First-principles data

At the ωB97M-V/SMD//B3LYP-D4 with no outer waters and a literature proton hydration energy level, the aqueous hydrolysis step [SbCl3(OH)]⁻ + H2O → [SbCl3(OH)2]²⁻ + H⁺ (remark: this method missed its lab check; the method's mean absolute error on like measurements is 4.1 log units) shows a pKa at 25 °C of 7.2 and a standard Gibbs energy of reaction at 25 °C of 41.0 kJ/mol.

According to ωB97M-V/SMD//B3LYP-D4 with no outer waters and a literature proton hydration energy, H⁺ dissociation from C2H9N2⁺ (the conjugate acid of C2H8N2) in aqueous medium (ligand, in any protonation state: ethylenediamine) (remark: this method missed its lab check; the method's mean absolute error on like measurements is 3.0 log units) has a pKa at 25 °C of 8.3 and a standard Gibbs energy of reaction at 25 °C of 47.2 kJ/mol.

According to ωB97M-V/SMD//B3LYP-D4 with no outer waters and a literature proton hydration energy, the aqueous equilibrium [SiF(OH)4]⁻ ⇌ [SiO2F(OH)]²⁻ + H2O + H⁺ (remark: this method missed its lab check; the method's mean absolute error on like measurements is 4.1 log units) has a pKa at 25 °C of 21.1 and a standard Gibbs energy of reaction at 25 °C of 120.6 kJ/mol.

At the LC-ωPBE-D3(BJ)/SMD//B3LYP-D4 with no outer waters and a literature proton hydration energy level, the aqueous equilibrium [MoO2(C6H4O2)(OH)(H2O)]⁻ ⇌ [MoO3(C6H4O2)]²⁻ + H2O + H⁺ (ligand, in any protonation state: catecholate) (remark: the same calculation in ωB97M-V/SMD missed its lab check; the method's mean absolute error on like measurements is 4.1 log units) shows a pKa at 25 °C of 9.3.

At the LC-ωPBE-D3(BJ)/SMD//B3LYP-D4 with no outer waters and a literature proton hydration energy level, the acid ionization [Si(H3SiO4)(OH)3](aq) ⇌ H⁺(aq) + [Si(H2SiO4)(OH)3]⁻(aq) (ligand, in any protonation state: silicate) (remark: the same calculation in ωB97M-V/SMD missed its lab check; the method's mean absolute error on like measurements is 4.1 log units) shows a pKa at 25 °C of 12.4.

At the PBE0-D3(BJ)/SMD//B3LYP-D4 with 12 explicit outer waters level, the dissociation of [RuO2(H2O)4]²⁺ into [RuO2(OH)(H2O)2]⁺, H2O and H⁺ in water (remark: the same calculation in ωB97M-V/SMD missed its lab check; the method's mean absolute error on like measurements is 2.2 log units; a closed shell was kept, though an open one is lower) shows a pKa at 25 °C of -6.5.

According to DLPNO-CCSD(T)/CBS//B3LYP-D4 plus ωB97M-V/SMD solvation with no outer waters and a literature proton hydration energy, the aqueous equilibrium [AlF2(H2O)4]⁺ ⇌ [AlF2(OH)(H2O)3] + H⁺ (remark: the same calculation in ωB97M-V/SMD missed its lab check; the method's mean absolute error on like measurements is 4.4 log units) has a pKa at 25 °C of 6.4.

At the ωB97M-V/SMD//B3LYP-D4 with 12 explicit outer waters level, the aqueous equilibrium [Sb(OH)(H2O)4]²⁺ ⇌ [Sb(OH)2(H2O)2]⁺ + H2O + H⁺ (remark: this method missed its lab check; the method's mean absolute error on like measurements is 1.6 log units) shows a pKa at 25 °C of -3.5 and a standard Gibbs energy of reaction at 25 °C of -20.2 kJ/mol.

At the ωB97M-V/SMD//B3LYP-D4 with 12 explicit outer waters plus a DLPNO-CCSD(T) correction found without them level, the aqueous equilibrium [NbOF(OH)3(H2O)]⁻ ⇌ [NbOF(OH)4]²⁻ + H⁺ (remark: the same calculation in ωB97M-V/SMD missed its lab check; the method's mean absolute error on like measurements is 1.9 log units) shows a pKa at 25 °C of 8.4.

According to ωB97M-V/C-PCM//B3LYP-D4 with no outer waters and a literature proton hydration energy, the aqueous equilibrium [Bi(NH3)(H2O)7]³⁺ ⇌ [Bi(NH3)(OH)(H2O)5]²⁺ + H2O + H⁺ (remark: the same calculation in ωB97M-V/SMD missed its lab check) has a pKa at 25 °C of -8.4.

At the r2SCAN-D4/SMD//B3LYP-D4 with no outer waters and a literature proton hydration energy level, the ionization of neutral MoO2Cl(OH)(H2O)2 in water yielding the MoO3Cl⁻ anion, H⁺ and 2 H2O (remark: the same calculation in ωB97M-V/SMD missed its lab check; the method's mean absolute error on like measurements is 4.0 log units) shows a pKa at 25 °C of -3.2.

At the ωB97M-V/SMD//B3LYP-D4 with no outer waters and a literature proton hydration energy level, the aqueous equilibrium [YF2(H2O)6]⁺ ⇌ [YF2(OH)(H2O)4] + H2O + H⁺ (remark: this method missed its lab check; the method's mean absolute error on like measurements is 4.1 log units) shows a pKa at 25 °C of 10.1 and a standard Gibbs energy of reaction at 25 °C of 57.6 kJ/mol.

At the ωB97M-V/C-PCM//B3LYP-D4 with no outer waters and a literature proton hydration energy level, the aqueous equilibrium [CeO(H2O)6]²⁺ ⇌ [Ce(OH)3(H2O)4]⁺ + H⁺ (remark: the same calculation in ωB97M-V/SMD missed its lab check) shows a pKa at 25 °C of 1.1.

At the ωB97M-V/C-PCM//B3LYP-D4 with no outer waters and a literature proton hydration energy level, the acid ionization [Ni(SO4)(H2O)5](aq) ⇌ H⁺(aq) + [Ni(SO4)(OH)(H2O)4]⁻(aq) (ligand, in any protonation state: sulfate) (remark: the same calculation in ωB97M-V/SMD missed its lab check) shows a pKa at 25 °C of 12.3.

According to ωB97M-V/C-PCM//B3LYP-D4 with no outer waters and a literature proton hydration energy, the deprotonation of [Pt(H2O)4]²⁺ in water to give [Pt(OH)(H2O)3]⁺ and H⁺ (remark: the same calculation in ωB97M-V/SMD missed its lab check) has a pKa at 25 °C of -8.5.

At the PBE0-D3(BJ)/SMD//B3LYP-D4 with no outer waters and a literature proton hydration energy level, the aqueous equilibrium [Ga(NH3)(H2O)5]³⁺ ⇌ [Ga(NH3)(OH)(H2O)4]²⁺ + H⁺ (remark: the same calculation in ωB97M-V/SMD missed its lab check; the method's mean absolute error on like measurements is 4.1 log units) shows a pKa at 25 °C of -1.9.

At the r2SCAN-D4/SMD//B3LYP-D4 with no outer waters and a literature proton hydration energy level, [CeCl2(H2O)7]⁺ = [CeCl2(OH)(H2O)5] + H2O + H⁺ (aqueous) (remark: the same calculation in ωB97M-V/SMD missed its lab check; the method's mean absolute error on like measurements is 4.0 log units; Ce's f orbital was held fixed, which can move it by several kJ/mol) shows a pKa at 25 °C of 8.6.

At the ωB97M-V/SMD//B3LYP-D4 with 12 explicit outer waters level, the ionization of neutral La(OH)3(H2O)5 in water yielding the La(OH)4(H2O)2⁻ anion, H⁺ and 2 H2O (remark: this method missed its lab check; the method's mean absolute error on like measurements is 1.6 log units) shows a pKa at 25 °C of 14.7 and a standard Gibbs energy of reaction at 25 °C of 84.1 kJ/mol.

At the PBE0-D3(BJ)/SMD//B3LYP-D4 with no outer waters and a literature proton hydration energy level, the aqueous equilibrium [BaCl(H2O)7]⁺ + H2O ⇌ [BaCl(OH)(H2O)7] + H⁺ (remark: the same calculation in ωB97M-V/SMD missed its lab check; the method's mean absolute error on like measurements is 4.1 log units) shows a pKa at 25 °C of 17.8.

At the PBE0-D3(BJ)/SMD//B3LYP-D4 with 12 explicit outer waters level, the aqueous equilibrium [La(HO2)(H2O)7]²⁺ ⇌ [La(HO2)(OH)(H2O)6]⁺ + H⁺ (ligand, in any protonation state: peroxide) (remark: the same calculation in ωB97M-V/SMD missed its lab check; the method's mean absolute error on like measurements is 2.2 log units) shows a pKa at 25 °C of 6.8.

According to r2SCAN-D4/SMD//B3LYP-D4 with 12 explicit outer waters, the reaction [Fe(NH3)(H2O)5]³⁺ ⇌ [Fe(NH3)(OH)(H2O)4]²⁺ + H⁺ in aqueous solution (remark: the same calculation in ωB97M-V/SMD missed its lab check; the method's mean absolute error on like measurements is 2.6 log units) has a pKa at 25 °C of -0.7.

According to LC-ωPBE-D3(BJ)/SMD//B3LYP-D4 with no outer waters and a literature proton hydration energy, the aqueous equilibrium [CoF2(H2O)4] ⇌ [CoF2(OH)(H2O)]⁻ + 2 H2O + H⁺ (remark: the same calculation in ωB97M-V/SMD missed its lab check; the method's mean absolute error on like measurements is 4.1 log units) has a pKa at 25 °C of 8.7.

According to ωB97M-V/SMD//B3LYP-D4 with 12 explicit outer waters plus a DLPNO-CCSD(T) correction found without them, H⁺ dissociation from C5H12NO2S⁺ (the conjugate acid of C5H11NO2S) in aqueous medium (ligand, in any protonation state: L-methioninate) (remark: the method's mean absolute error on like measurements is 1.0 log units) has a pKa at 25 °C of 0.9.

According to ωB97M-V/SMD//B3LYP-D4 with no outer waters and a literature proton hydration energy, the deprotonation of [Co(HO2)(H2O)5]²⁺ in water to give [Co(O2)(H2O)5]⁺ and H⁺ (ligand, in any protonation state: peroxide) (remark: this method missed its lab check; the method's mean absolute error on like measurements is 4.1 log units; a ligand is largely a radical, so the oxidation state is only formal) has a pKa at 25 °C of -4.5 and a standard Gibbs energy of reaction at 25 °C of -25.7 kJ/mol.

At the PBE0-D3(BJ)/SMD//B3LYP-D4 with 12 explicit outer waters level, the solution equilibrium C2H8O7P2 ⇄ C2H7O7P2⁻ + H⁺ (solvent: water) (ligand, in any protonation state: 1-hydroxyethane-1,1-diphosphonate) (remark: the method's mean absolute error on like measurements is 1.6 log units) shows a pKa at 25 °C of 2.7.

At the DLPNO-CCSD(T)/CBS//B3LYP-D4 plus ωB97M-V/SMD solvation with no outer waters and a literature proton hydration energy level, the acid ionization [Ir(OH)3(H2O)3](aq) ⇌ H⁺(aq) + [Ir(OH)4(H2O)2]⁻(aq) (remark: the same calculation in ωB97M-V/SMD missed its lab check; the method's mean absolute error on like measurements is 4.4 log units) shows a pKa at 25 °C of 12.4.

According to PBE0-D3(BJ)/SMD//B3LYP-D4 with 12 explicit outer waters, the aqueous hydrolysis step [Ge(HPO4)(OH)3]⁻ + H2O → [Ge(HPO4)(OH)4]²⁻ + H⁺ (ligand, in any protonation state: phosphate) (remark: the same calculation in ωB97M-V/SMD missed its lab check; the method's mean absolute error on like measurements is 2.2 log units) has a pKa at 25 °C of 6.8.

According to ωB97M-V/SMD//B3LYP-D4 with 12 explicit outer waters, the aqueous equilibrium [Ga(C2H3N3)(H2O)5]³⁺ ⇌ [Ga(C2H3N3)(OH)(H2O)4]²⁺ + H⁺ (ligand, in any protonation state: 1,2,4-triazole) (remark: this method missed its lab check; the method's mean absolute error on like measurements is 1.6 log units) has a pKa at 25 °C of 4.9 and a standard Gibbs energy of reaction at 25 °C of 27.7 kJ/mol.

At the ωB97M-V/SMD//B3LYP-D4 with no outer waters and a literature proton hydration energy level, the acid ionization [VO(OH)2(H2O)2](aq) ⇌ H⁺(aq) + [VO(OH)3(H2O)]⁻(aq) (remark: this method missed its lab check; the method's mean absolute error on like measurements is 4.1 log units) shows a pKa at 25 °C of 5.5 and a standard Gibbs energy of reaction at 25 °C of 31.4 kJ/mol.

According to ωB97M-V/SMD//B3LYP-D4 with 12 explicit outer waters, the aqueous equilibrium [Ge(C2O4)(OH)3(H2O)]⁻ ⇌ [Ge(C2O4)(OH)4]²⁻ + H⁺ (ligand, in any protonation state: oxalate) (remark: this method missed its lab check; the method's mean absolute error on like measurements is 1.6 log units) has a pKa at 25 °C of 5.7 and a standard Gibbs energy of reaction at 25 °C of 32.4 kJ/mol.

According to ωB97M-V/SMD//B3LYP-D4 with no outer waters and a literature proton hydration energy, the loss of one H⁺ and 2 H2O from [Ca(H2O)9]²⁺ to give [Ca(OH)(H2O)6]⁺ in aqueous solution (remark: this method missed its lab check; the method's mean absolute error on like measurements is 4.1 log units) has a pKa at 25 °C of 9.9 and a standard Gibbs energy of reaction at 25 °C of 56.8 kJ/mol.

At the r2SCAN-D4/SMD//B3LYP-D4 with 12 explicit outer waters level, aqueous-phase dissociation according to [VOF(OH)(H2O)3]⁺ ⇄ H⁺ + [VOF(OH)2] + 2 H2O (remark: the same calculation in ωB97M-V/SMD missed its lab check; the method's mean absolute error on like measurements is 2.6 log units; a species often fell apart among outer waters) shows a pKa at 25 °C of -2.6.